{"compound": "BaSr2Hf6N9", "space_group": "P-31m", "method": "PBEsol", "bulk modulus K [GPa]": 189}
{"compound": "Ti₃W₂O₁₂(110) slab", "space_group": "Pbcn", "method": "r2SCAN", "surface energy γ [J/m2]": 0.76}
{"compound": "Li4Al3NbO8", "space_group": "R3m", "method": "r2SCAN", "formation energy from the elements [eV per atom]": -2.86}
{"compound": "KHg₂F₅", "space_group": "I4/mcm", "system": "element: F", "method": "PET-MAD, harmonic, on a structure that the potential relaxed and DFT didn't", "MLIP-predicted lowest ω_opt(Γ) (< 0 if imaginary) [1/cm]": 21, "MLIP highest zone-center phonon frequency without the non-analytical correction [1/cm]": 364, "MLIP-predicted frequency of the softest cell-doubling mode (negative for an unstable mode) [1/cm]": 23, "maximum phonon frequency (machine-learning potential) [1/cm]": 386}
{"compound": "Co6Ni8CuGa", "space_group": "I4/mmm", "system": "(110) surface", "method": "r2SCAN", "surface energy γ [J/m2]": 2.26}
{"compound": "VB2AsO8", "space_group": "P-4", "method": "r2SCAN", "mass density [g/cm^3]": 3.11, "energy relative to competing phases [meV/atom]": 16, "cohesive energy (E_coh) [eV per atom]": 5.66}
{"compound": "Ag₃Cd₃In(110) slab", "space_group": "I4mm", "method": "r2SCAN", "workfunction [eV]": 4.32}
{"compound": "Ca₂FeTaO₆", "space_group": "R3", "system": "element: Fe", "method": "PBEsol+U+V", "mean Hubbard parameter U from linear-response calculations [eV]": 6.28, "average intersite interaction V with the ligands from linear-response theory [eV]": 1.31, "d character of the VBM (PBEsol+U+V) [%]": 11}
{"compound": "CaAl₃(NO₂)F₁₂", "space_group": "Cmcm", "method": "r2SCAN+rVV10", "formation energy from the elements [eV per atom]": -3.23}
{"compound": "Ca₂MgN₂(121̄) slab", "space_group": "P2₁/c", "method": "r2SCAN", "surface energy γ [J/m2]": 0.82}
{"compound": "spinel CuIn₅S₈", "method": "r2SCAN", "mass density [g/cm^3]": 4.81, "energy relative to competing phases [meV/atom]": -7, "cohesive energy (E_coh) [eV per atom]": 3.56, "lab value": "Cu0.5In2.5S4 (alloy, spinel, Fd-3m): density 4.85 g/cm³ (X-ray density)"}
{"compound": "lithium niobate-type MgTiO₃", "method": "a switching path (energies and Berry phases in r2SCAN)", "intrinsic ferroelectric switching field E_sw [MV/cm]": 23.8}
{"compound": "CuMgPt₂O₆", "space_group": "Cmmm", "system": "temperature: 300", "method": "Boltzmann equation in r2SCAN+U", "mean phonon Γ/ω at room temperature (r2SCAN+U BTE) [%]": 1.24, "off-diagonal share of the phonon thermal conductivity at room temperature in an r2SCAN+U BTE calculation [%]": 0.94}
{"compound": "VF₂", "space_group": "Pnma", "system": "temperature: 300", "method": "Boltzmann equation in PET-OMat, on a structure that the potential relaxed and DFT didn't", "orientationally averaged κ_ph at room temperature from the BTE with MLIP force constants [W/m·K]": 11.52, "maximum directional lattice thermal conductivity κ_lat at room temperature (BTE with MLIP force constants) [W/m·K]": 21.80, "LTC in the most thermally resistive direction at room temperature from the phonon Boltzmann equation with MLIP force constants [W/m·K]": 5.74, "ratio of maximum to minimum directional lattice thermal conductivity at room temperature from the Boltzmann transport equation with a machine learning interatomic potential": 3.79, "directionally averaged lattice thermal conductivity κ_L of the isotopically pure crystal at room temperature from the phonon BTE with an ML potential [W/m·K]": 11.52, "average fractional linewidth Γ/ω at room temperature from the phonon BTE with an ML potential [%]": 1.20}
{"compound": "Mg₃Zr₉C₂N₁₀", "space_group": "P3̄m1", "system": "wavelength: 555, thickness: 200", "method": "PBEsol", "b*": -22, "C* (CIE L*C*h)": 22, "solar-weighted absorptance of a planar surface [%]": 54, "daylight transmittance at a film thickness of 200 nm [%]": 12, "energy width of the hyperbolic regime [eV]": 0.00, "polarization-dependent reflectance difference (555 nm) [points]": 0}
{"compound": "Be₂PH", "space_group": "Pm", "system": "temperature: 300, grain: 20", "method": "Boltzmann equation in PET-MAD, on a structure that the potential relaxed and DFT didn't", "orientationally averaged κ_ph at room temperature from the BTE with MLIP force constants [W/m·K]": 29.44, "maximum directional lattice thermal conductivity κ_lat at room temperature (BTE with MLIP force constants) [W/m·K]": 37.39, "LTC in the most thermally resistive direction at room temperature from the phonon Boltzmann equation with MLIP force constants [W/m·K]": 21.91, "ratio of maximum to minimum directional lattice thermal conductivity at room temperature from the Boltzmann transport equation with a machine learning interatomic potential": 1.71, "directionally averaged lattice thermal conductivity κ_L of the isotopically pure crystal at room temperature from the phonon BTE with an ML potential [W/m·K]": 29.46, "average fractional linewidth Γ/ω at room temperature from the phonon BTE with an ML potential [%]": 0.89}